Relaxed structures from a DFT study of tricarbonyl(1,3-cyclohexadiene)ruthenium adsorbed on β-Si3N4(0001) with 6.0 F and 6.0 NH per nm²

They can include metastable forms and reference structures, such as a clean host or a free molecule. Learned potentials proposed many of the starting structures, and made any amorphous part.

A slab (C9F9H35N60O3RuSi45), relaxed in r2SCAN+rVV10 with the first 60 atoms held:
162
Lattice="13.1581 0 0 -6.5791 11.3953 0 0 0 29" pbc="T T F"
H 10.907 0.976 5
H 6.859 1.361 5
H 1.971 1.461 5
H 4.328 4.775 5
H 0.28 5.159 5
H 8.55 5.26 5
H -2.251 8.573 5
H 6.859 8.957 5
H 1.971 9.058 5
H 4.546 1.866 5.36
H -0.657 2.727 5.36
H 9.268 3.005 5.359
H -2.033 5.664 5.36
H 5.922 6.525 5.36
H 2.689 6.803 5.359
H 4.546 9.463 5.36
H -0.657 10.323 5.36
H -3.89 10.602 5.359
N 8.772 0 6.197
Si 10.487 0.212 6.197
Si 7.731 1.379 6.197
Si 1.52 2.207 6.197
N -0.203 2.392 6.197
N 4.609 2.426 6.197
N 8.752 2.779 6.197
N 2.193 3.798 6.197
Si 3.908 4.011 6.197
Si 1.152 5.177 6.197
Si 8.099 6.006 6.197
N -1.97 6.225 6.197
N 6.376 6.191 6.197
N 2.173 6.577 6.197
N -4.386 7.597 6.197
Si -2.672 7.809 6.197
Si 7.731 8.975 6.197
Si 1.52 9.804 6.197
N -0.203 9.989 6.197
N 4.609 10.023 6.197
N -4.406 10.375 6.197
N 4.386 0 7.649
N 10.985 1.02 7.649
N 1.97 1.372 7.649
N 6.782 1.406 7.649
Si 5.059 1.591 7.649
Si -1.152 2.42 7.649
Si 9.251 3.586 7.649
N -2.193 3.799 7.649
N 4.406 4.818 7.649
N 0.203 5.205 7.649
N 8.549 5.171 7.649
Si -1.52 5.389 7.649
Si 5.427 6.218 7.649
Si 2.672 7.384 7.649
N 4.386 7.597 7.649
N -2.173 8.617 7.649
N 1.97 8.969 7.649
N 6.782 9.003 7.649
Si 5.059 9.188 7.649
Si -1.152 10.017 7.649
Si -3.908 11.183 7.649
N 8.773 0 9.103
Si 10.49 0.201 9.093
Si 7.74 1.385 9.092
Si 1.51 2.211 9.092
N -0.219 2.387 9.105
N 4.621 2.416 9.104
N 8.755 2.795 9.105
N 2.193 3.799 9.106
Si 3.91 4.001 9.092
Si 1.16 5.184 9.092
Si 8.087 6.009 9.093
N -1.959 6.213 9.104
N 6.359 6.185 9.104
N 2.176 6.592 9.104
N -4.387 7.597 9.104
Si -2.671 7.799 9.092
Si 7.737 8.982 9.094
Si 1.511 9.808 9.091
N -0.218 9.983 9.104
N 4.622 10.013 9.104
N -4.404 10.391 9.103
N 10.952 1.025 10.539
N 1.997 1.399 10.536
N 6.794 1.37 10.535
N 4.374 4.825 10.537
N 0.213 5.168 10.536
N 8.566 5.197 10.54
N -2.208 8.623 10.536
N 1.996 8.996 10.534
N 6.794 8.974 10.539
Si 5.078 1.583 10.566
Si -1.164 2.405 10.571
Si 9.24 3.603 10.572
Si -1.504 5.387 10.571
Si 5.417 6.208 10.572
Si 2.666 7.402 10.569
Si 5.076 9.186 10.573
Si -1.161 10 10.571
Si -3.911 11.199 10.568
N 10.963 3.798 10.675
N 4.386 7.598 10.667
N -2.191 11.392 10.665
N -0.139 2.353 11.944
N 4.609 2.489 11.94
N 8.684 2.744 11.946
N -1.968 6.298 11.946
N 2.108 6.543 11.943
N -0.142 9.946 11.945
N -4.463 10.344 11.943
Si 10.466 0.224 11.984
Si 7.726 1.35 11.982
Si 1.547 2.217 11.98
Si 3.893 4.02 11.976
Si 1.15 5.151 11.977
Si 8.117 6.021 11.984
N 6.431 6.165 11.952
Si -2.696 7.827 11.982
Si 7.73 8.955 11.984
Si 1.545 9.816 11.978
N 4.608 10.09 11.951
N 8.772 0 12.133
N 2.197 3.799 12.138
N -4.387 7.599 12.134
H 4.649 1.97 12.808
H -0.61 2.57 12.814
H 9.123 3.03 12.813
H -1.968 5.765 12.807
H 5.972 6.485 12.798
H 2.553 6.822 12.808
H 4.607 9.546 12.807
H -0.61 10.139 12.822
H -4.017 10.624 12.809
F 10.924 1.073 13.255
F 6.767 1.331 13.256
F 2.041 1.407 13.262
F 4.365 4.828 13.267
F 0.191 5.121 13.255
F 8.625 5.2 13.255
F -2.235 8.67 13.253
F 6.785 8.947 13.262
F 2.045 8.999 13.25
O 4.416 7.58 14.289
H 2.513 4.141 14.789
C 3.636 7.202 15.049
O 0.172 8.505 15.538
H 0.242 4.788 15.703
C 2.39 4.446 15.82
C 1.024 7.797 15.827
H 4.48 4.561 16.292
C 1.12 4.795 16.335
Ru 2.414 6.576 16.357
C 3.487 4.667 16.718
C 1.121 5.307 17.67
C 3.134 7.527 17.845
H 0.189 5.736 18.023
H 3.507 3.167 18.243
C 3.351 4.25 18.167
C 1.972 4.634 18.726
H 4.146 4.715 18.752
O 3.564 8.034 18.778
H 1.443 3.746 19.09
H 2.075 5.3 19.584

A slab (C9F9H35N60O3RuSi45), relaxed in r2SCAN+rVV10 with the first 60 atoms held:
162
Lattice="13.1581 0 0 -6.5791 11.3953 0 0 0 29" pbc="T T F"
H 10.907 0.976 5
H 6.859 1.361 5
H 1.971 1.461 5
H 4.328 4.775 5
H 0.28 5.159 5
H 8.55 5.26 5
H -2.251 8.573 5
H 6.859 8.957 5
H 1.971 9.058 5
H 4.546 1.866 5.36
H -0.657 2.727 5.36
H 9.268 3.005 5.359
H -2.033 5.664 5.36
H 5.922 6.525 5.36
H 2.689 6.803 5.359
H 4.546 9.463 5.36
H -0.657 10.323 5.36
H -3.89 10.602 5.359
N 8.772 0 6.197
Si 10.487 0.212 6.197
Si 7.731 1.379 6.197
Si 1.52 2.207 6.197
N -0.203 2.392 6.197
N 4.609 2.426 6.197
N 8.752 2.779 6.197
N 2.193 3.798 6.197
Si 3.908 4.011 6.197
Si 1.152 5.177 6.197
Si 8.099 6.006 6.197
N -1.97 6.225 6.197
N 6.376 6.191 6.197
N 2.173 6.577 6.197
N -4.386 7.597 6.197
Si -2.672 7.809 6.197
Si 7.731 8.975 6.197
Si 1.52 9.804 6.197
N -0.203 9.989 6.197
N 4.609 10.023 6.197
N -4.406 10.375 6.197
N 4.386 0 7.649
N 10.985 1.02 7.649
N 1.97 1.372 7.649
N 6.782 1.406 7.649
Si 5.059 1.591 7.649
Si -1.152 2.42 7.649
Si 9.251 3.586 7.649
N -2.193 3.799 7.649
N 4.406 4.818 7.649
N 0.203 5.205 7.649
N 8.549 5.171 7.649
Si -1.52 5.389 7.649
Si 5.427 6.218 7.649
Si 2.672 7.384 7.649
N 4.386 7.597 7.649
N -2.173 8.617 7.649
N 1.97 8.969 7.649
N 6.782 9.003 7.649
Si 5.059 9.188 7.649
Si -1.152 10.017 7.649
Si -3.908 11.183 7.649
N 8.772 0.001 9.104
Si 10.488 0.202 9.092
Si 7.739 1.387 9.093
Si 1.508 2.211 9.091
N -0.219 2.386 9.104
N 4.62 2.416 9.105
N 8.756 2.795 9.104
N 2.192 3.799 9.105
Si 3.908 4 9.093
Si 1.159 5.185 9.092
Si 8.089 6.008 9.094
N -1.958 6.214 9.104
N 6.36 6.185 9.104
N 2.176 6.593 9.104
N -4.386 7.596 9.105
Si -2.669 7.798 9.093
Si 7.739 8.982 9.092
Si 1.509 9.809 9.092
N -0.219 9.984 9.105
N 4.621 10.013 9.103
N -4.403 10.391 9.104
N 10.953 1.025 10.537
N 1.991 1.398 10.535
N 6.794 1.377 10.539
N 4.368 4.827 10.537
N 0.214 5.175 10.536
N 8.57 5.195 10.539
N -2.206 8.62 10.539
N 1.993 8.996 10.536
N 6.793 8.971 10.537
Si 5.077 1.589 10.571
Si -1.162 2.405 10.571
Si 9.245 3.602 10.573
Si -1.504 5.386 10.571
Si 5.414 6.205 10.568
Si 2.665 7.402 10.569
Si 5.077 9.185 10.568
Si -1.164 10.001 10.572
Si -3.915 11.199 10.57
N 4.386 0 10.674
N -2.192 3.797 10.668
N 4.386 7.598 10.667
N -0.142 2.355 11.949
N 4.61 2.501 11.945
N 6.432 6.157 11.943
N -1.979 6.288 11.948
N 2.115 6.546 11.945
N -0.143 9.948 11.947
N 4.609 10.091 11.943
N -4.471 10.341 11.945
Si 10.462 0.224 11.977
Si 7.731 1.356 11.984
Si 1.545 2.222 11.977
N 8.698 2.743 11.95
Si 3.885 4.03 11.983
Si 1.15 5.157 11.979
Si 8.118 6.016 11.983
Si -2.696 7.82 11.983
Si 7.726 8.947 11.982
Si 1.544 9.814 11.981
N 8.77 -0.001 12.133
N 2.191 3.802 12.139
N 8.768 7.596 12.135
H 4.642 1.979 12.811
H -0.604 2.671 12.795
H 9.174 3.009 12.806
H -2.018 5.733 12.796
H 5.963 6.383 12.812
H 2.546 6.83 12.816
H 4.623 9.563 12.807
H -0.609 10.185 12.813
H -4.014 10.611 12.807
F 2.063 1.395 13.241
F 0.189 5.146 13.248
F 10.924 1.051 13.259
F 6.769 1.329 13.257
F 4.348 4.866 13.258
F 8.599 5.202 13.263
F -2.238 8.668 13.255
F 6.769 8.934 13.259
F 2.044 8.997 13.256
O 10.967 3.759 14.259
H -0.22 0.691 14.652
C -1.498 3.701 15.177
H 1.717 1.953 15.543
C -0.044 0.637 15.727
H 10.947 0.769 15.809
O 1.809 5.493 15.777
H -6.084 11.093 15.901
C 0.974 4.801 16.146
C 0.838 1.79 16.156
C 11.786 0.647 16.497
Ru -0.384 3.57 16.703
H 5.05 11.085 17.009
C 11.756 1.76 17.524
C 0.98 2.075 17.555
C -1.29 4.865 17.788
H 10.805 1.904 18.028
H 1.911 2.387 18.011
C -0.229 2.053 18.29
O -1.846 5.624 18.441
H -0.263 2.36 19.328
